First-principles data

DFT-HSE06 run on monoclinic Ni-Au-Zn compound Ni₆AuZn₅(001) surface in P2/m, thickness t = 12.5 Å finished: calculated energy gap = 0.00 eV
HISS run on rhombohedral rubidium sodium gold antimonide Rb₃Na₂AuSb₂(112̄0) surface in R3̄m, thickness t = 11.5 Å finished: calculated energy gap = 1.03 eV
HISS run on perovskite YGaO3 in Pnma finished: calculated energy gap = 6.89 eV
PBEsol+DMFT run on RhPdGa in I4mm finished: calculated energy gap = 0.00 eV
DFT (LDA) run on BaCaLaNbO6 in Cm finished: calculated energy gap = 3.44 eV
DFT-r2SCAN run on tetragonal cadmium zinc selenide Cd₃ZnSe₄ in I4̄2m finished: calculated energy gap = 1.17 eV
DFT-HSE06 run on orthorhombic scandium telluride Sc₂Te₃(010) surface in Immm, thickness t = 14.4 Å finished: calculated energy gap = 1.09 eV
HSEsol+SOC run on rhombohedral zinc indium oxide Zn₂In₂O₅ in R3m finished: calculated energy gap = 2.36 eV; vs lab value: Zn2In2O5 (phase not stated): band gap = 2.9 eV (3.6e+20 carriers per cm³)
DFT-r2SCAN run on tetragonal copper indium selenide CuInSe₂ in I4̄2m finished: calculated energy gap = 1.37 eV; vs lab value: CuInSe2 (chalcopyrite, I-42d): band gap = 0.98 eV
rMS-RPBEl run on orthorhombic calcium magnesium sulfide Ca₂MgS₃(100) surface in Immm, thickness t = 11.6 Å finished: calculated energy gap = 2.32 eV
DFT-HSE06 run on Co3Cu, (11-20) film, about 7 Å thick ({110} on the underlying cubic axes) finished: calculated energy gap = 0.00 eV
HISS run on orthorhombic Sc-Ni-Ga compound ScNiGa₂ in Cmcm finished: calculated energy gap = 0.00 eV
DFT (LDA) run on rhombohedral Ca-Ag-Ga compound CaAg₂Ga(101̄0) surface in R3̄m, thickness t = 7.8 Å finished: calculated energy gap = 0.00 eV
DFT-HSE06 run on trigonal LaSnSbO₆ in P312 finished: calculated energy gap = 5.01 eV
DFT-HSE06 run on hexagonal Mg-Y-Zn-Al compound Mg₃Y₃Zn₂Al in P6̄2m finished: calculated energy gap = 0.00 eV
HSE06+D3 run on monoclinic SiGeS₂ in C2 finished: calculated energy gap = 1.00 eV